Crystal & Space group & Method & Mean interatomic distance between lutetium and its 8 nearest neighbouring atoms [Å] & Mean interatomic distance between yttrium and its 8 nearest neighbouring atoms [Å] \\
\hline
YLuTaNbO₈ & P2, monoclinic & r2SCAN & 2.339 & 2.359 \\